Relaxed structures from a DFT study of Ruddlesden-Popper Sr5Ti4O13 with 1 Ca for Sr in 2 formula units; stress-free

They can include metastable forms, forms that only their symmetry keeps from distorting, and reference structures, such as a clean host or a free molecule. Many lattices were held, and may come from another functional. Learned potentials proposed many of the starting structures, and made any amorphous part.

A crystal, started in the Ruddlesden–Popper n = 4 structure (CaSr9Ti8O26), loosely relaxed in PBEsol with the lattice free:
{"group": "Cm", "cell": {"a": 5.49, "b": 35.708, "c": 5.491, "beta": 90.04}, "sites": [["Ca", "2a", 0.0072, 0, 0.5306], ["O", "2a", 0.034, 0, 0.965], ["O", "2a", 0.4561, 0, 0.5006], ["O", "4b", 0.0165, 0.2183, 0.9893], ["O", "4b", 0.0264, 0.3916, 0.4834], ["O", "4b", 0.2269, 0.058, 0.7163], ["O", "4b", 0.2274, 0.4479, 0.7685], ["O", "4b", 0.2472, 0.3342, 0.2401], ["O", "4b", 0.2474, 0.1617, 0.2468], ["O", "4b", 0.2537, 0.1602, 0.7468], ["O", "4b", 0.254, 0.3358, 0.7405], ["O", "4b", 0.2824, 0.0563, 0.2141], ["O", "4b", 0.2868, 0.4522, 0.2755], ["O", "4b", 0.4764, 0.3918, 0.0048], ["O", "4b", 0.4851, 0.2183, 0.4983], ["Sr", "2a", 0.0084, 0.5, 0.0154], ["Sr", "4b", 0.0007, 0.3916, 0.994], ["Sr", "4b", 0.0036, 0.2127, 0.4952], ["Sr", "4b", 0.4964, 0.2128, 0.9913], ["Sr", "4b", 0.4978, 0.3921, 0.4959], ["Ti", "4b", 0.0006, 0.3361, 0.4932], ["Ti", "4b", 0.0053, 0.0538, 0.0104], ["Ti", "4b", 0.4989, 0.3361, 0.995], ["Ti", "4b", 0.4993, 0.0539, 0.5089]]}

A crystal, started in the Ruddlesden–Popper n = 4 structure (1 Ca, 26 O, 9 Sr and 8 Ti atoms), loosely relaxed in PBEsol with the lattice free:
44
Lattice="3.8835 3.8733 0.0023 3.8841 -3.8738 0.0037 -1.9556 -1.9332 -17.8891" pbc="T T T"
Sr 3.842 -3.847 -17.88
Ca 3.71 0.031 -17.875
O 1.65 -3.878 -16.126
Ti 1.887 -1.907 -15.957
Ti 5.759 -1.909 -15.955
O 0.005 -1.688 -15.967
O 3.889 -2.197 -15.908
O 2.201 -0.004 -15.88
O 1.922 -2.036 -14.009
O 5.85 -1.835 -14.008
Sr -0.003 0.004 -14.004
Sr 3.882 0.013 -14.027
O 3.886 -1.9 -12.07
O 1.91 0.004 -12.129
O 1.979 -3.87 -11.98
O 0.002 -1.966 -12.035
Ti 1.943 -1.936 -12.02
Ti 1.942 1.947 -12.021
Sr 0.019 0.007 -10.275
Sr 3.87 0.002 -10.274
O 1.962 -1.874 -10.077
O 1.922 1.881 -10.079
O -0.02 -0.041 -7.813
O 3.928 0.038 -7.81
Sr 1.921 -1.933 -7.609
Sr 5.827 -1.922 -7.61
Ti 3.863 -3.857 -5.864
O 3.86 -1.936 -5.885
O 1.949 0.033 -5.864
Ti 3.862 0.01 -5.865
O 5.833 -0.027 -5.797
O 3.917 1.938 -5.786
Sr 1.891 -1.915 -3.852
Sr 5.786 -1.911 -3.879
O 3.873 -0.075 -3.878
O 0.064 0.057 -3.879
O 3.649 1.923 -2.037
Ti 3.828 -3.83 -1.928
O 4.161 -1.949 -1.87
Ti 3.818 0.022 -1.929
O 5.855 0.26 -1.92
O 1.973 -0.296 -1.845
O 3.988 0.141 0.003
O 3.92 3.714 0.001

A crystal, started in the Ruddlesden–Popper n = 4 structure (1 Ca, 26 O, 9 Sr and 8 Ti atoms), relaxed in PBEsol with the lattice free:
44
Lattice="3.8937 3.8867 -0.0047 3.8894 -3.8824 -0.0078 -1.918 -1.9507 -17.7763" pbc="T T T"
O 2.019 -5.72 -17.773
Sr 0.033 -3.895 -17.778
O 1.931 -2.085 -17.771
Sr 0.025 -0.012 -17.767
O 2.097 -0.019 -15.968
O 3.926 -2.071 -15.871
O 0.036 -1.851 -15.781
Ti 1.955 -1.936 -15.818
Ti 5.845 -1.948 -15.831
O 1.874 -3.903 -15.687
Sr 3.888 -3.884 -13.916
O 2.021 -1.798 -13.88
Sr 3.9 -0.001 -13.928
O 1.946 1.759 -13.88
O 2.059 -3.904 -12.097
O 0.02 -2.065 -11.981
Ti 1.907 -1.935 -11.899
O 3.91 -1.863 -11.909
Ti 5.802 -1.943 -11.909
O 1.807 -0.018 -11.723
Ca 3.71 -3.881 -10.245
Sr 3.902 0.006 -10.193
O 2.01 -2.182 -9.998
O 5.978 -1.742 -10.005
O 3.82 -0.063 -7.78
O 0.063 0.044 -7.842
Sr 5.829 -1.96 -7.599
Sr 1.966 -1.944 -7.591
Ti 0.016 -0.018 -5.881
Ti 3.904 -0.009 -5.857
O 5.84 -0.018 -5.89
O 3.904 1.938 -5.898
O 3.878 -1.954 -5.766
O 1.941 0.004 -5.77
Sr 1.966 -1.96 -3.857
O -0.059 -0.098 -3.883
O 3.941 0.084 -3.885
Sr 1.971 1.927 -3.855
O 4.007 -1.95 -2.05
O 1.945 -0.127 -1.988
Ti 0.016 -0.009 -1.95
Ti 3.91 -0.011 -1.939
O 5.836 0.11 -1.895
O 3.775 1.934 -1.835

A crystal, started in the Ruddlesden–Popper n = 4 structure (1 Ca, 26 O, 9 Sr and 8 Ti atoms), relaxed in r2SCAN+rVV10 with the lattice free:
44
Lattice="3.8955 3.8909 -0.0037 3.8933 -3.8887 -0.0046 -1.9286 -1.9477 -17.8285" pbc="T T T"
O 1.995 -5.75 -17.823
O 1.941 -2.05 -17.822
Sr 0.017 -0.011 -17.822
Sr 3.916 -0.009 -17.83
O 2.05 -0.01 -15.986
O 3.918 -2.029 -15.9
Ti 1.953 -1.947 -15.865
Ti 1.955 1.931 -15.871
O 1.896 -3.899 -15.763
O 0.025 -1.88 -15.847
Sr 3.892 -3.896 -13.955
Sr 3.902 -0.007 -13.967
O 1.996 -1.823 -13.924
O 1.953 1.803 -13.924
O 2.038 -3.901 -12.106
O 0.014 -2.033 -12
O 3.908 -1.882 -11.961
Ti 5.809 -1.954 -11.945
Ti 1.913 -1.947 -11.938
O 1.829 -0.011 -11.799
Ca 3.737 -3.895 -10.273
Sr 3.899 -0.002 -10.219
O 2.012 -2.14 -10.03
O 5.949 -1.769 -10.035
O 0.045 0.022 -7.862
O 3.846 -0.04 -7.793
Sr 5.832 -1.957 -7.618
Sr 1.954 -1.949 -7.613
Ti 0.005 -0.014 -5.887
Ti 3.895 -0.007 -5.866
O 5.844 -0.013 -5.878
O 3.899 1.941 -5.883
O 3.886 -1.956 -5.797
O 1.942 -0.001 -5.799
Sr 1.951 -1.957 -3.863
O -0.035 -0.069 -3.893
O 3.927 0.055 -3.891
Sr 1.955 1.934 -3.862
O 3.962 -1.952 -2.023
O 1.948 -0.074 -1.972
Ti 0.003 -0.007 -1.951
Ti 3.899 -0.012 -1.943
O 5.843 0.06 -1.915
O 3.831 1.938 -1.867

A crystal, started in the Ruddlesden–Popper n = 4 structure (1 Ca, 26 O, 9 Sr and 8 Ti atoms), relaxed in LDA with the lattice free:
44
Lattice="3.8573 3.8499 -0.0053 3.8519 -3.8446 -0.0088 -1.8962 -1.933 -17.6133" pbc="T T T"
O 2.002 -5.654 -17.612
Sr 0.038 -3.862 -17.614
O 1.915 -2.072 -17.608
Sr 0.03 -0.016 -17.603
O 2.092 -0.015 -15.831
O 3.888 -2.062 -15.725
Ti 1.946 -1.926 -15.672
Ti 1.95 1.907 -15.678
O 0.034 -1.813 -15.636
O 1.841 -3.861 -15.533
Sr 3.856 -3.852 -13.784
O 1.999 -1.766 -13.751
Sr 3.869 -0.005 -13.795
O 1.928 1.735 -13.751
O 2.037 -3.862 -11.994
O 0.013 -2.047 -11.872
Ti 1.896 -1.921 -11.79
Ti 5.754 -1.929 -11.8
O 3.867 -1.836 -11.806
O 1.775 -0.014 -11.603
Ca 3.678 -3.845 -10.148
Sr 3.87 0.004 -10.1
O 1.995 -2.169 -9.902
O 5.922 -1.711 -9.91
O 0.069 0.045 -7.78
O 3.783 -0.065 -7.715
Sr 1.949 -1.925 -7.525
Sr 5.774 -1.941 -7.534
Ti 0.016 -0.019 -5.828
Ti 3.867 -0.009 -5.805
O 5.789 -0.021 -5.84
O 3.874 1.919 -5.85
O 3.842 -1.935 -5.71
O 1.927 0.007 -5.715
O -0.057 -0.103 -3.852
O 3.908 0.092 -3.852
Sr 1.948 -1.943 -3.828
Sr 1.955 1.906 -3.827
O 3.997 -1.93 -2.041
O 1.931 -0.148 -1.972
Ti 0.013 -0.012 -1.931
Ti 3.871 -0.013 -1.923
O 5.785 0.136 -1.879
O 3.72 1.917 -1.813
